## As3 In1 O9 in Pna21
r2SCAN results
density: 3.70 g/cm³
energy above competing phases: 31 meV/atom
cohesive energy: 4.17 eV/atom

## Cs18Ti4O17 (cesium titanium oxide) in P-1
r2SCAN results
density: 4.69 g/cm³
energy above competing phases: 12 meV/atom
cohesive energy: 4.15 eV/atom

## intermetallic CaPt2Sn3 in Pn-3m
PBEsol results
density: 9.61 g/cm³
energy above competing phases: 43 meV/atom
states at Fermi level: 0.31 per eV per atom

## intermetallic Ti3Cu2Ag in P4/nmm
r2SCAN results
density: 6.85 g/cm³
energy above competing phases: 63 meV/atom
cohesive energy: 4.17 eV/atom
states at Fermi level: 0.63 per eV per atom